Calculated properties

| formula | symmetry | theory | remark | undoped Seebeck coefficient (third, 300 K) [μV/K] |
|---|---|---|---|---|
| Nb2PdSe2S4 | C2/m | r2SCAN+SOC | The undoped crystal's own electrons and holes change the coefficient by 10 μV/K or more up to 10²¹ per cm³ at 300 K, up to 10²¹ at 600 K and up to 10²¹ at 900 K, and the second set's often at heavier doping and lower temperature too. Those values, of which some even have their sign reversed, hang on the overlap, and on giving electrons and holes the same relaxation time. r2SCAN can close a real gap | -2 |